At the r²SCAN level, hexagonal LiSrSb (space group P6_3/mmc) shows a hole effective mass mh* harmonically averaged over directions of 0.239 m0 and a median energy of optical transitions of 3.451 eV.
At the r²SCAN level, Mg4N2BrI (space group R-3m) shows a hole effective mass mh* harmonically averaged over directions of 0.378 m0.
At the LDA+U level, tetragonal CsNaZnS2 (space group I-4m2) shows a hole effective mass mh* harmonically averaged over directions of 0.740 m0, a G_VRH of 18.14 GPa, an isotropic Young's modulus in the Voigt–Reuss–Hill (VRH) scheme of 45.97 GPa, an elastic stiffness constant C11 of 64.06 GPa and an elastic stiffness constant C12 of 25.62 GPa.
At the MS1 level, tetragonal SnCd3Te4 (space group I-42m) shows a hole effective mass mh* harmonically averaged over directions of 0.617 m0.
According to GAM, tetragonal Cs4RbAgO2Te (space group P4/mmm) (remark: doubtful) has a hole effective mass mh* harmonically averaged over directions of 1.796 m0.
According to MS0, hexagonal FrInTe2 (space group P6_3/mmc) has a hole effective mass mh* harmonically averaged over directions of 0.504 m0.
At the HSE level, Cu2MnI4 (space group I-42m) shows a hole effective mass mh* harmonically averaged over directions of 0.778 m0 and a highest spin magnetic moment among all atomic sites of 4.636 Bohr magnetons.
According to TASK, monoclinic CaBi2S2O2 (space group Cm) has a hole effective mass mh* harmonically averaged over directions of 1.217 m0.